Computed values

formula; case; functional; remark; E_diss at 0 K [eV]
the gas-phase dissociation SnCl2(NEt2)⁻ → SnCl2 + NEt2⁻; -; ωB97M-V//ωB97X-D3(BJ); not checked against measurements; 3.45
gas-phase dissociation SiH(OEt)⁺ → Si(OEt) + H⁺; -; ωB97M-V//ωB97X-D3(BJ); not checked against measurements; 8.37
gas-phase dissociation Mg(NMe2)2⁻ → Mg(NMe2)⁻ + NMe2; -; ωB97M-V//ωB97X-D3(BJ); not checked against measurements; 2.03
gas-phase dissociation IrCp(CO)(py)⁻ → IrCp(CO)⁻ + pyridine; py: pyridine; ωB97M-V//ωB97X-D3(BJ); not checked against measurements; 0.73